Task: estimate the rev-vdW-DF2 on r2SCAN+rVV10 geometries result for the reaction Si-O + HBr → Si-Br + H-O of one molecule with one Si-O bond in amorphous SiO2 (at one 1.62 Å bond picked for a low product, with the attacked Si bonded to 4 O, and the leaving O to 2 Si at an angle of 143° to the bond) (remark: barely checked against measurements; a learned potential made the glass; probably about 0.2 eV too low, to judge by coupled cluster on molecules).
Answer: transition state energy ETS (referenced to the free gas and pristine glass) 1.12 eV and activation energy relative to the molecule's lowest-energy state next to the bond 1.37 eV

Task: estimate the optB88-vdW//r2SCAN+rVV10 result for the reaction AlMe3 → C3H8Al* + H* (by C-H scission; AlMe3 = trimethylaluminium) at a full inhibitor layer of acetic acid (bound by AcOH → C2H3O2* + ½ H2; 7.4 per nm²) on clean W(110) surface (1.48 nm² cell) (remark: not checked against measurements; the inhibitors move aside, over an unknown barrier).
Answer: ETS relative to the separated reactants 2.59 eV, activation barrier from the adsorbed state 3.84 eV, ΔETS = ETS(with inhibitor) − ETS(without inhibitor), best site on each surface 3.81 eV and adsorbed-product state energy with respect to the isolated reactants 2.31 eV

Q: What does r2SCAN+rVV10 give for the reaction O-H* + MoCl5 → O-MoCl4* + HCl at a full inhibitor layer of ethanol (bound by EtOH + OH* → C2H5O* + H2O; 5.4 per nm²) on amorphous Al2O3 with 7.2×10¹⁴ OH/cm² (1.11 nm² cell) (remark: not checked against measurements; from a constrained structure, not a true saddle; one patch of a glass that a learned potential made; the slab has a lower form)?
A: The ETS relative to the separated reactants is 0.95 eV, the activation barrier from the adsorbed state is 1.97 eV and the ΔETS = ETS(with inhibitor) − ETS(without inhibitor), best site on each surface is 2.26 eV.

Q: What does rev-vdW-DF2//r2SCAN+rVV10 give for the reaction [C3H8N]* + HfCl4 → Cl* + [C3H8N]HfCl3* at a full inhibitor layer of trimethylamine (bound by NMe3 → C3H8N* + ½ H2; 3.2 per nm²) on bare Ru(0001) (1.57 nm² cell) (remark: not checked against measurements; the top may be a constrained point on the way into the layer)?
A: The ETS relative to the separated reactants is 0.07 eV.

Q: What does optB88-vdW//r2SCAN+rVV10 give for the reaction Ru(tmm)(CO)3 → Ru(tmm)(CO)2* + CO (Ru(tmm)(CO)3 = tricarbonyl(trimethylenemethane)ruthenium) at a full inhibitor layer of benzotriazole (bound by benzotriazole + NH2* → C6H4N3* + NH3; 3.4 per nm²), less one molecule per cell, on a-Si3N4 slab terminated by NH2 (4.3 nm⁻²) and NH (4.3 nm⁻²) (1.16 nm² cell) (remark: not checked against measurements; an unconfirmed saddle; its edge-sharing tetrahedra may be unusually reactive; one patch of a glass that a learned potential made; the slab has a lower form)?
A: The ETS relative to the separated reactants is 0.80 eV, the activation barrier from the adsorbed state is 1.74 eV and the ΔETS = ETS(with inhibitor) − ETS(without inhibitor), best site on each surface is 0.10 eV.

Task: estimate the r2SCAN+rVV10 result for the reaction O-[C5H13O2Si]* + HfCl4 → O-HfCl3* + [C5H13O2Si]Cl* at a full inhibitor layer of trimethoxy(propyl)silane (bound by Si(nPr)(OMe)3 + H* → SiC5H13O2* + CH4O; 2.0 per nm²) on amorphous TiO2 with 4.1×10¹⁴ OH/cm² (1.46 nm² cell) (remark: not checked against measurements; one patch of a glass that a learned potential made; the top may be a constrained point on the way into the layer).
Answer: ETS relative to the separated reactants -0.52 eV

Q: What does ωB97M-V//r2SCAN+rVV10 give for the reaction O-H* + HfCp(NMe2)3 → O-Hf(C5H5)(NMe2)2* + HNMe2 (HfCp(NMe2)3 = (cyclopentadienyl)tris(dimethylamido)hafnium) at a full inhibitor layer of HCOOH (bound by HCOOH + OH* → CHO2* + H2O; 6.7 per nm²), less one molecule per cell, on amorphous HfO2 with 6.7×10¹⁴ OH/cm² (1.19 nm² cell) (remark: not checked against measurements; a lower path may exist; a surface atom is drawn up, over an unknown barrier; one patch of a glass that a learned potential made; other bonds change too; the top may be a constrained point on the way into the layer)?
A: The ETS relative to the separated reactants is 0.91 eV and the ΔETS = ETS(with inhibitor) − ETS(without inhibitor), best site on each surface is 2.72 eV.